Calculations on Sn2Pb4S3Se3 (No. 8) (-1% (100) biaxial strain) with DFT-HSE06 yield a calculated band gap of 0.50 eV. With DFT-PBEsol, we obtain for CaBa2Se3 (No. 164) (remark: without LO-TO splitting) an ω_max(Γ) of 213 cm^-1. Calculations on CrRb2Cl2Br2 (No. 139) (ferromagnetic (001) planes stacked antiferromagnetically) with PBEsol+U+SOC (remark: doubtful: it includes the strain energy of another functional's geometry) yield an energy relative to the FM-initialized state of -14.30 meV per Cr atom. With DFT-HSE06, we obtain for Mg4Ba4AsP3O2 (No. 38) (-4.5% (010) biaxial strain, out-of-plane dimension fixed) a calculated band gap of 0.62 eV. Calculations on Ga3In4P3As4 (No. 160) with PET-OMat-S (machine-learned potential) yield a second-order elastic constant C44 of 27.46 GPa, a Poisson's ratio (Hill) of 0.268, an empirically estimated Vickers hardness of 4.639 GPa, an aggregate compressional wave velocity VP of 4.460 km s⁻¹, a transverse elastic wave velocity in the polycrystal of 2.509 km s⁻¹ and a Debye temperature from elastic constants of 281.3 K. With AM05, we obtain for PdTi2ZrSi4 (No. 6) a near-Fermi-level density of states (DOS, window half-width ≈ 0.2 eV) of 0.463 states/eV per atom. Calculations on Hg4Se3S (No. 6) with HSE06+D3(BJ) (remark: doubtful: the cells may differ in a second way, such as a distortion that only some of them made, so their differences needn't come from the stated change) yield a reflectance (589 nm) of 25.74 %. With DFT-r2SCAN, we obtain for MnBa2B2O6 (No. 12) (spin-polarized, FM) a volume of 12.9 Å³/atom. Calculations on GaAu2Cd (No. 194) with MN12-L yield a near-Fermi-level density of states (DOS, window half-width ≈ 0.2 eV) of 0.204 states/eV per atom. Calculations on GaScAg4B2S8 (No. 5) with DFT-PBEsol yield a direction-averaged hole mass mh (harmonic mean) of 1.287 m0. Calculations on Al2Co5Ni (I4/mmm) with BEEF-vdW yield a volume of 11.5 Å³/atom. With DFT-PBEsol, we obtain for Pb6SSe4Te (P3m1) a calculated band gap of 0.25 eV.